| Compound | Space group | Case | Functional | Remark | Result |
|---|---|---|---|---|---|
| O4TaY(100) surface | I-4m2 | 4.0-Å-thick slab | PBEsol | - | ionization potential (IP) 7.07 eV |
| B2 AgSc(110) surface | Pm-3m | 12.2-Å-thick slab | r2SCAN+rVV10 | doubtful: it includes the strain energy of another functional's geometry | E_surf 1.41 J/m² |
| Cu4OSe(110) surface | P-43m | 13.2-Å-thick slab | PBEsol+D3 | - | electron affinity (EA) 4.55 eV |
| Co2FeNi3Pd2 | Pm | - | EAM (force field) | - | cell volume per atom 12.2 Å3/atom |
| ordered TaGa0.5Al0.5(110) surface | Pmmm | 7.0-Å-thick slab | PBEsol | - | workfunction 4.67 eV |
| F6NiRb2 | Fm-3m | - | PBE | - | calculated bandgap 1.87 eV |
| Ga5AsSb4 | I-4m2 | (100) surface, 4.3 Å film | revPBE | - | ionization potential (IP) 4.62 eV |
| Al4F3N3(100) surface | C2 | 8.1-Å-thick slab | PBEsol | - | electron affinity (EA) 3.32 eV |